Q: What does RPBE on r²SCAN+rVV10 geometries give for one Ti atom on a perfect, vacancy-free 1H-MoTe2 ML sheet (freestanding) (remark: not checked against measurements; assumes that the spin changes freely)?
A: The energy barrier for passing through the monolayer from its lowest-energy site is 3.10 eV.

Q: What does RPBE on r²SCAN+rVV10 geometries give for single Ru atom on free-standing monolayer 1H-WSe2 with a single W vacancy (remark: not checked against measurements; the saddle is unconfirmed; leaving the opening costs more)?
A: The energy barrier for passing through the monolayer from its lowest-energy site is 5.40 eV.

Q: What does HSE06+rVV10 on r²SCAN+rVV10 geometries give for one Nb atom on free-standing pristine monolayer GaS (remark: not checked against measurements; the top is a crossing of two electronic states; the highest hop lies on one face, not in the crossing; a lower state that displaces an atom of the sheet isn't counted)?
A: The energy barrier for passing through the monolayer from its lowest-energy site is 1.97 eV.

Q: What does HSE06+rVV10 on r²SCAN+rVV10 geometries give for single Sn adatom on a free-standing pristine 1T-PtSe2 monolayer (remark: not checked against measurements)?
A: The energy barrier for passing through the monolayer from its lowest-energy site is 2.35 eV.

Q: What does HSE06+rVV10 on r²SCAN+rVV10 geometries give for an Co adatom on suspended graphene containing a divacancy (DV) (remark: not checked against measurements; leaving the opening costs more)?
A: The energy barrier for passing through the monolayer from its lowest-energy site is 0.21 eV.

Task: estimate the r²SCAN+rVV10 result for individual Pt atom on a free-standing 1H-MoTe2 monolayer in which O occupies one Te site of the upper Te plane (remark: not checked against measurements).
Answer: energy barrier for passing through the monolayer from its lowest-energy site 1.11 eV

Q: What does rev-vdW-DF2 on r²SCAN+rVV10 geometries give for one Rh atom on free-standing monolayer GaS with one S vacancy in the upper face (remark: not checked against measurements; leaving the opening costs more)?
A: The energy barrier for passing through the monolayer from its lowest-energy site is 3.68 eV.

Q: What does HSE06+rVV10 on r²SCAN+rVV10 geometries give for one Mo atom on a perfect, vacancy-free 1H-MoS2 ML sheet (freestanding) (remark: not checked against measurements; the saddle is unconfirmed; assumes that the spin changes freely; a lower state that displaces an atom of the sheet isn't counted)?
A: The energy barrier for passing through the monolayer from its lowest-energy site is 2.15 eV.

Task: estimate the rev-vdW-DF2 on r²SCAN+rVV10 geometries result for one W atom on free-standing graphene with a divacancy whose 4 rim atoms are alternately substituted by N and O (remark: not checked against measurements; assumes that the spin changes freely; leaving the opening costs more; a lower state that displaces an atom of the sheet isn't counted).
Answer: energy barrier for passing through the monolayer from its lowest-energy site 2.57 eV

Task: estimate the rev-vdW-DF2 on r²SCAN+rVV10 geometries result for single Ga adatom on a free-standing pristine 1T-PtS2 monolayer (remark: not checked against measurements).
Answer: energy barrier for passing through the monolayer from its lowest-energy site 3.53 eV

Task: estimate the rev-vdW-DF2 on r²SCAN+rVV10 geometries result for one Nb atom on free-standing monolayer 1H-WSe2 with one W vacancy (remark: not checked against measurements; leaving the opening costs more).
Answer: energy barrier for passing through the monolayer from its lowest-energy site 7.83 eV

Q: What does HSE06+rVV10 on r²SCAN+rVV10 geometries give for lone strontium atom on a free-standing one-layer 1T-SnS2 membrane with two S vacancies, one in each face and as near each other as possible (remark: not checked against measurements; may not be converged)?
A: The energy barrier for passing through the monolayer from its lowest-energy site is 2.70 eV.

Task: estimate the HSE06+rVV10 on r²SCAN+rVV10 geometries result for lone hafnium atom on a free-standing one-layer 1T-PtSe2 membrane with two Se vacancies, one in each face and as near each other as possible (remark: not checked against measurements; a lower state that displaces an atom of the sheet isn't counted).
Answer: energy barrier for passing through the monolayer from its lowest-energy site 1.14 eV

Q: What does rev-vdW-DF2 on r²SCAN+rVV10 geometries give for one Al atom on free-standing pristine monolayer 1H-MoTe2 (remark: not checked against measurements)?
A: The energy barrier for passing through the monolayer from its lowest-energy site is 1.84 eV.

Q: What does HSE06+rVV10 on r²SCAN+rVV10 geometries give for isolated Ir atom on defective free-standing ML GaSe (one V_Se, upper face) (remark: not checked against measurements; assumes that the spin changes freely; leaving the opening costs more)?
A: The energy barrier for passing through the monolayer from its lowest-energy site is 5.98 eV.

Q: What does HSE06+rVV10 on r²SCAN+rVV10 geometries give for one Rh atom on free-standing monolayer 1H-MoTe2 with one Mo vacancy (remark: not checked against measurements; leaving the opening costs more)?
A: The energy barrier for passing through the monolayer from its lowest-energy site is 4.65 eV.